DFT results

At the r2SCAN+rVV10 level, a shorted capacitor of polar (Pca21) HfO2 (001) between Mo(110) electrodes (8 cation planes thick, bcc Mo strained to fit the film, abrupt single-domain model, polarization counted from cubic fluorite, with 1/2 O added for each outermost cation at its top interface, polarized away from the top interface) (remark: not checked against measurements) shows a change in electron barrier height at the top interface relative to the stoichiometric interface of -0.17 eV.
According to r2SCAN+rVV10, ferroelectric orthorhombic (Pca2_1) Hf0.5Zr0.5O2(111) sandwiched between short-circuited Pt(111) electrodes (6 cation planes thick, ordered alloy, fcc Pt strained to fit the film, abrupt single-domain model, polarization counted from cubic fluorite, with 1/2 O removed and 1/2 N added for each outermost cation at its top interface, polarized away from the top interface) (remark: not checked against measurements; an electrode reconstructed in the reference capacitor) has a change in electron barrier height at the top interface relative to the stoichiometric interface of -0.34 eV.
At the PBEsol on r2SCAN+rVV10 geometries level, a shorted capacitor of polar (Pca21) Hf0.5Zr0.5O2 (001) between Mo(110) electrodes (8 cation planes thick, ordered alloy, bcc Mo strained to fit the film, abrupt single-domain model, polarization counted from cubic fluorite, with Zr in place of all the outermost cations at its top interface, polarized toward the top interface) (remark: not checked against measurements) shows a change in electron barrier height at the top interface relative to the stoichiometric interface of 0.65 eV.
At the PBEsol on r2SCAN+rVV10 geometries level, a short-circuited Pt(111)/wurtzite Al0.67Sc0.33N(0001)/Pt(111) capacitor (8 cation planes thick, ordered alloy with zigzag chains of the rarer cation, fcc Pt strained to fit the film, single domain, with In in place of all the outermost cations at its top interface, polarized toward the top interface) (remark: not checked against measurements; a band edge is near the Fermi level in r2SCAN+rVV10, so carriers may spill into the film) shows a change in electron barrier height at the top interface relative to the stoichiometric interface of 1.00 eV.
At the PBEsol on r2SCAN+rVV10 geometries level, a shorted capacitor of polar (Pca21) Hf0.5Zr0.5O2 (001) between W(110) electrodes (8 cation planes thick, ordered alloy, bcc W strained to fit the film, abrupt single-domain model, polarization counted from cubic fluorite, with Sc in place of all the outermost cations and 1/2 O removed for each outermost cation at its top interface, polarized away from the top interface) (remark: not checked against measurements) shows a change in electron barrier height at the top interface relative to the stoichiometric interface of 0.81 eV.
According to LDA on r2SCAN+rVV10 geometries, a shorted capacitor of polar (Pca21) HfO2 (111) between Ru(0001) electrodes (6 cation planes thick, hcp Ru strained to fit the film, abrupt single-domain model, polarization counted from cubic fluorite, with 1 O removed for each outermost cation at its top interface, polarized toward the top interface) (remark: not checked against measurements) has a change in electron barrier height at the top interface relative to the stoichiometric interface of -0.62 eV.
At the PBEsol on r2SCAN+rVV10 geometries level, a shorted capacitor of polar (Pca21) Hf0.5Zr0.5O2 (111) between Ir(111) electrodes (6 cation planes thick, ordered alloy, fcc Ir strained to fit the film, abrupt single-domain model, polarization counted from cubic fluorite, with 1/2 N added for each outermost cation at its top interface, polarized toward the top interface) (remark: not checked against measurements) shows a change in electron barrier height at the top interface relative to the stoichiometric interface of 0.02 eV.
According to LDA on r2SCAN+rVV10 geometries, a shorted capacitor of polar (Pca21) Hf0.5Zr0.5O2 (111) between Ru(0001) electrodes (6 cation planes thick, ordered alloy, hcp Ru strained to fit the film, abrupt single-domain model, polarization counted from cubic fluorite, with Mg in place of all the outermost cations and 1 O removed for each outermost cation at its top interface, polarized toward the top interface) (remark: not checked against measurements) has a change in electron barrier height at the top interface relative to the stoichiometric interface of 0.23 eV.
According to RPBE on r2SCAN+rVV10 geometries, a shorted capacitor of polar (Pca21) HfO2 (001) between Ti-ended TiN(111) electrodes (8 cation planes thick, rock-salt TiN strained to fit the film, abrupt single-domain model, polarization counted from cubic fluorite, with 1/2 O added for each outermost cation at its top interface, polarized toward the top interface) (remark: not checked against measurements) has a change in electron barrier height at the top interface relative to the stoichiometric interface of -0.35 eV.
At the RPBE on r2SCAN+rVV10 geometries level, a zero-bias junction of FE Hf0.5Zr0.5O2(001) (Pca2_1) with Ti-terminated TiN(111) on both sides (8 cation planes thick, ordered alloy, rock-salt TiN strained to fit the film, abrupt single-domain model, polarization counted from cubic fluorite, with 1 O removed for each outermost cation at its top interface, polarized away from the top interface) (remark: not checked against measurements; the film became distorted at an interface; the reference film became distorted at an interface) shows a change in electron barrier height at the top interface relative to the stoichiometric interface of 0.18 eV.
According to r2SCAN+rVV10, a shorted capacitor of polar (Pca21) HfO2 (001) between W(110) electrodes (8 cation planes thick, bcc W strained to fit the film, abrupt single-domain model, polarization counted from cubic fluorite, with 1/2 O removed and 1/2 N added for each outermost cation at its top interface, polarized away from the top interface) (remark: not checked against measurements) has a change in electron barrier height at the top interface relative to the stoichiometric interface of -0.08 eV.
According to RPBE on r2SCAN+rVV10 geometries, a short-circuited metal-ferroelectric-metal capacitor of P4mm PbTiO3(001) with SrO-terminated SrRuO3(001) as the metal (17 cation planes thick, ending in TiO2, cubic perovskite SrRuO3 strained to fit the film, abrupt single-domain model, with Al in place of all the outermost cations at its top interface, polarized toward the top interface, reached by spontaneous reversal from the opposite polarity) (remark: not checked against measurements; sensitive to spin; carriers spilled into the film in r2SCAN+rVV10, so barriers and fields reflect a pinned band edge, not the interface; sensitive to spin in the reference capacitor; a band edge is near the Fermi level in r2SCAN+rVV10, so carriers may spill into the film in the reference capacitor) has a shift of the top interface's electron barrier from the stoichiometric interface's (with the stoichiometric capacitor polarized the opposite way) of -0.39 eV.
According to PBEsol on r2SCAN+rVV10 geometries, (111)-oriented polar orthorhombic ZrO2 (space group Pca2_1) between short-circuited (0001)-oriented ruthenium electrodes (6 cation planes thick, hcp Ru strained to fit the film, abrupt single-domain model, polarization counted from cubic fluorite, with 1/2 N added for each outermost cation at its top interface, polarized toward the top interface) (remark: not checked against measurements) has a change in electron barrier height at the top interface relative to the stoichiometric interface of 0.18 eV.
According to LDA on r2SCAN+rVV10 geometries, ferroelectric orthorhombic (Pca2_1) Hf0.5Zr0.5O2(111) sandwiched between short-circuited Rh(111) electrodes (6 cation planes thick, ordered alloy, fcc Rh strained to fit the film, abrupt single-domain model, polarization counted from cubic fluorite, with 1/2 O removed and 1/2 F added for each outermost cation at its top interface, polarized away from the top interface) (remark: not checked against measurements) has a change in electron barrier height at the top interface relative to the stoichiometric interface of -0.29 eV.
At the LDA on r2SCAN+rVV10 geometries level, a short-circuited Mo(110)/wurtzite Al0.67Sc0.33N(0001)/Mo(110) capacitor (8 cation planes thick, ordered alloy with zigzag chains of the rarer cation, bcc Mo strained to fit the film, abrupt single-domain model, with 1/3 N added for each outermost cation at its top interface, polarized toward the top interface) (remark: not checked against measurements) shows a change in electron barrier height at the top interface relative to the stoichiometric interface of 0.14 eV.
According to TASK on r2SCAN+rVV10 geometries, wurtzite AlN(0001) sandwiched between short-circuited Ru(0001) electrodes (8 cation planes thick, hcp Ru strained to fit the film, abrupt single-domain model, with 2/3 N added for each outermost cation at its top interface, polarized away from the top interface) (remark: not checked against measurements; sensitive to the k-mesh in the reference capacitor) has a change in electron barrier height at the top interface relative to the stoichiometric interface of -1.32 eV.
At the TASK on r2SCAN+rVV10 geometries level, a capacitor at V = 0 (film: wurtzite Al0.67Sc0.33N (0001), both electrodes: TiN (111) with Ti termination) (8 cation planes thick, ordered alloy with zigzag chains of the rarer cation, rock-salt TiN strained to fit the film, abrupt single-domain model, with 1/3 N removed and 1/3 O added for each outermost cation at its top interface, polarized away from the top interface) (remark: not checked against measurements; the electrode is strained by up to 5.6%) shows a change in electron barrier height at the top interface relative to the stoichiometric interface of -0.35 eV.
According to PBEsol on r2SCAN+rVV10 geometries, (001)-oriented polar orthorhombic ZrO2 (space group Pca2_1) between short-circuited (110)-oriented molybdenum electrodes (8 cation planes thick, bcc Mo strained to fit the film, abrupt single-domain model, polarization counted from cubic fluorite, with 1 O added for each outermost cation at its top interface, polarized away from the top interface) (remark: not checked against measurements) has a change in electron barrier height at the top interface relative to the stoichiometric interface of 0.20 eV.